Compound; Case; Method; Remark; Arrhenius activation energy for molecular desorption (400 °C) [eV]; Decadic logarithm of the molecular desorption rate constant in s⁻¹ at 250 °C; Decadic logarithm of the molecular desorption rate constant in s⁻¹ at 400 °C; Decadic logarithm of the molecular desorption rate constant in s⁻¹ at 550 °C
a-SiO₂ with an OH site density of 4.1 sites/nm²; "MoO2Cl2 adsorbed on a full inhibitor layer of ethanol (bound by EtOH + OH* → C2H5O* + H2O; 3.4 per nm²), less one molecule per cell,, slab cell with a surface area of 1.45 nm²"; transition-state theory on optB88-vdW//r2SCAN+rVV10; "not checked against measurements; one patch of a glass that a learned potential made; the slab has a lower form; with estimated vibrations"; 0.72; 10.4; 12.0; 13.0